DFT results

r²SCAN predicts that N_O point defect close to the interface of amorphous Al₂O₃ on amorphous In₃GaZn₂O₈ (0.2 Å into the amorphous Al2O3 from interface 1, at a site bonded to 3 Al) (remark: one site in one model; shallow levels aren't counted) has an energetically favored charge state with the Fermi level at the top of the valence band of amorphous In₃GaZn₂O₈ of 2 e and a most stable charge state when E_F lies at the CBM of a-In₃GaZn₂O₈ of -1 e.